formula; space group; functional; result
MnNi4; Immm; MEAM (force field); volume 11.2 Å³/atom
ordered Cd0.8Zn0.2Se; I-4m2; N12; theoretical smallest direct gap 0.673 eV
CsLiTeCl6; P312; PBEsol; bulk modulus 13 GPa
MAX-phase Nb2GaC; -; HISS; density of states within about 0.2 eV of the Fermi level 0.325 states/eV per atom